{"compound": "W₅Mo₃", "space_group": "R32", "method": "r²SCAN", "formation energy [eV/atom]": 0.10}
{"compound": "Mg₂OS", "space_group": "I4̄2d", "method": "TPSS", "remark": "doubtful: it includes the strain energy of another functional's geometry", "formation energy [eV/atom]": -2.03}
{"compound": "WVO₄", "space_group": "I4₁md", "method": "GGA-PBEsol", "formation energy [eV/atom]": -2.25}
{"compound": "Ag7AuAl2Sb", "space_group": "Cm", "method": "SOGGA11", "formation energy [eV/atom]": -0.08}